DFT results

the gas-phase dissociation CCl → C + Cl; ωB97M-V//ωB97X-D3(BJ) (remark: not checked against measurements); dissociation energy at 0 K: 4.19 eV